Simulation summary

formula  space group  method  remark  result
Pb$_{3}$Li(112)  I4/mmm  r²SCAN  on (112), O next to Li, H to Li and Pb  r2SCAN dissociative adsorption energy of H$_{2}$O (adjacent fragments) 0.20 eV
InBi$_{3}$S$_{6}$  P2$_{1}$/m  r2SCAN+rVV10  -  average volume per atom 25 A^3/atom
V$_{3}$NaO$_{7}$  Pmmn  HSE  -  calculated E$_{g}$^dir 1.64 eV
GeSi$_{2}$S$_{6}$(11$\bar{1}$)  C2/c  r²SCAN  -  γ$_{surf}$ 0.2 J/m²